Calculated properties

compound	space group	system	theory	remark	result
Ag2HgSiSe3Te	Cm	under biaxial strain of +0.75% in the (001) plane	PET-OMat-S (machine-learned potential)	-	energy relative to the unstrained cell 0.448 meV/atom; mean in-plane stress, positive in tension 0.322 GPa
Au2AgIn2Sn	P-4m2	under biaxial strain of -0.75% in the (001) plane	DFT-HSE06	doubtful	energy relative to the unstrained cell 0.868 meV/atom
LaYCu2S4	P-3m1	under biaxial strain of +1.5% in the (11-20) plane	DFT-r2SCAN	-	energy relative to the unstrained cell 4.394 meV/atom; mean in-plane stress, positive in tension 1.707 GPa
CdZn4Se2Te3	R3m	uniaxial strain ε = +2% along [1-100]	DFT-r2SCAN	-	energy relative to the unstrained cell 2.102 meV/atom; uniaxial stress, positive in tension 1.230 GPa
CsSbCl6	R-3	+2.4% biaxial strain in the (0001) plane	mBEEF	-	energy relative to the unstrained cell 1.664 meV/atom; mean in-plane stress, positive in tension 0.471 GPa
Al2BAs3	P3m1	+1% strain along [0001], no Poisson relaxation	DFT-PBEsol	-	energy relative to the unstrained cell 1.146 meV/atom; uniaxial stress, positive in tension 1.889 GPa
MgLaScCd	F-43m	uniaxial strain ε = +1% along [100]	SevenNet-0 (machine-learned potential)	-	energy relative to the unstrained cell 0.291 meV/atom; uniaxial stress, positive in tension 0.346 GPa
TlAsF6	R-3	under biaxial strain of -3% in the (11-20) plane	PET-OMat-S (machine-learned potential)	-	energy relative to the unstrained cell 2.953 meV/atom; mean in-plane stress, positive in tension -1.050 GPa
Hf3Si2	P4/mbm	under biaxial strain of -3% in the (110) plane	MACE-MPA-0 (machine-learned potential)	-	energy relative to the unstrained cell 30.59 meV/atom; mean in-plane stress, positive in tension -9.763 GPa
Cu2GaAlSe4	I-4	applied [110]–[001] shear of +1.8%	PET-OMAD-S (machine-learned potential)	-	energy relative to the unstrained cell 0.821 meV/atom; shear stress 0.685 GPa
Zn5S2Se2Te	R3m	under biaxial strain of +1.5% in the (10-10) plane	Stillinger-Weber (force field)	-	energy relative to the unstrained cell 4.545 meV/atom; mean in-plane stress, positive in tension 2.074 GPa
CdHg3STe3	Amm2	under biaxial strain of -0.8% in the (001) plane	DFT-r2SCAN	-	energy relative to the unstrained cell 0.508 meV/atom; mean in-plane stress, positive in tension -0.312 GPa
Sc3BiSeTe5	Cm	under biaxial strain of -1% in the (100) plane	r²SCAN+rVV10	-	energy relative to the unstrained cell 1.698 meV/atom; mean in-plane stress, positive in tension -0.910 GPa
TiIrRhPt	Pmmm	uniaxial strain ε = -3% along [100]	PET-OMAD-S (machine-learned potential)	-	energy relative to the unstrained cell 12.23 meV/atom; uniaxial stress, positive in tension -8.909 GPa
Mg4ZnSe5	R3m	+3% strain along [1-100], no Poisson relaxation	DFT-r2SCAN	-	energy relative to the unstrained cell 5.815 meV/atom; uniaxial stress, positive in tension 2.393 GPa
TiO2-II	Pbcn	under biaxial strain of -1.5% in the (001) plane	DFT-r2SCAN	-	energy relative to the unstrained cell 5.512 meV/atom; mean in-plane stress, positive in tension -5.910 GPa
chalcopyrite ZnSiP2	I-42d	-2% uniaxial strain along [110]	AM05	-	energy relative to the unstrained cell 3.518 meV/atom; uniaxial stress, positive in tension -2.955 GPa
tetradymite-type Sb2SeTe2	-	applied [1-100]–[0001] shear of +4.5%	r²SCAN+rVV10	-	energy relative to the unstrained cell 2.685 meV/atom; shear stress 0.525 GPa
Au2BrI	P-421m	+1% uniaxial strain along [110]	PET-MAD-S 1.6+D3(BJ) (machine-learned potential)	-	energy relative to the unstrained cell 0.121 meV/atom; uniaxial stress, positive in tension 0.137 GPa
Mg2Cd3Se5	I-4m2	under biaxial strain of -0.5% in the (001) plane	PBEsol+D3	-	energy relative to the unstrained cell 0.169 meV/atom; mean in-plane stress, positive in tension -0.208 GPa
In2AlN3	I-4m2	under biaxial strain of +1.5% in the (001) plane	DFT-r2SCAN	-	energy relative to the unstrained cell 3.196 meV/atom; mean in-plane stress, positive in tension 2.556 GPa
ScAlPAs	R3m	ε_biax = +1% in the (11-20) plane, all other strains zero	DFT-PBEsol	-	energy relative to the unstrained cell 2.338 meV/atom; mean in-plane stress, positive in tension 1.529 GPa
CsLiMnTe2	I-4m2	+0.8% biaxial strain in the (001) plane	SevenNet-0 (machine-learned potential)	not the ground state	energy relative to the unstrained cell 0.396 meV/atom; mean in-plane stress, positive in tension 0.229 GPa
GeS	P3m1	ε_biax = +2% in the (0001) plane, all other strains zero	rev-vdW-DF2	-	energy relative to the unstrained cell 5.291 meV/atom; mean in-plane stress, positive in tension 1.735 GPa
Y2TeSeF2	C2/m	ε_biax = +1% in the (010) plane, all other strains zero	MACE-MPA-0 (machine-learned potential)	-	energy relative to the unstrained cell 2.029 meV/atom; mean in-plane stress, positive in tension 1.344 GPa
SnGeSi	C2/m	under biaxial strain of -1.6% in the (100) plane	GFN1-xTB (tight binding)	-	energy relative to the unstrained cell 4.931 meV/atom; mean in-plane stress, positive in tension -1.854 GPa
SrThBr6	R-3	-2% biaxial strain in the (0001) plane	DFT-PBEsol	-	energy relative to the unstrained cell 1.568 meV/atom; mean in-plane stress, positive in tension -0.366 GPa
TaTe4	P4/mcc	uniaxial strain ε = +1.6% along [001]	HISS+SOC	-	energy relative to the unstrained cell 2.298 meV/atom; uniaxial stress, positive in tension 1.604 GPa
AgCuCdSnSeS3	P1	ε_biax = +3% in the (010) plane, all other strains zero	DFT (LDA)	-	energy relative to the unstrained cell 19.13 meV/atom; mean in-plane stress, positive in tension 4.291 GPa
Li2TiN2	P-3m1	+1.2% uniaxial strain along [1-100]	PET-MAD-S 1.6+D3(BJ) (machine-learned potential)	-	energy relative to the unstrained cell 1.260 meV/atom; uniaxial stress, positive in tension 3.997 GPa
YAgSSe	Cmm2	uniaxial strain ε = +2.25% along [010]	DFT-r2SCAN	-	energy relative to the unstrained cell 3.143 meV/atom; uniaxial stress, positive in tension 1.909 GPa
ZrSn2S5Se	P3m1	under biaxial strain of +1.6% in the (0001) plane	rVV10	-	energy relative to the unstrained cell 4.982 meV/atom; mean in-plane stress, positive in tension 2.026 GPa